Simulation summary

ethanol vapor adsorbed on unpassivated Ru(10-10), coverage 1.09 per nm², intact; rev-vdW-DF2 (remark: the same calculation in r2SCAN+rVV10 missed its lab check); adsorption energy (negative if bound) -1.02 eV
C2H4* on Ir(100); optB88-vdW//rev-vdW-DF2 (remark: the same calculation in rev-vdW-DF2 missed its lab check); adsorption energy (negative if bound) -1.63 eV; formation energy (against CH4(g) and H2(g)) 0.69 eV